Computed values

monoclinic LaIn7Ga24O48 in Cm, #8 / B3LYP / ΔH_f: -1.9 eV/atom
Li2HgSiSe4 in I-42m / r²SCANh / mean atomic volume: 24 A^3/atom
tetragonal CaAg6Ga2 in P4/mmm, #123 / r2SCAN / ΔH_f: -0.2 eV/atom
GaZr3N2 in P63/mmc, (10-12) surface / r2SCAN / surface energy γ: 1.7 J m-2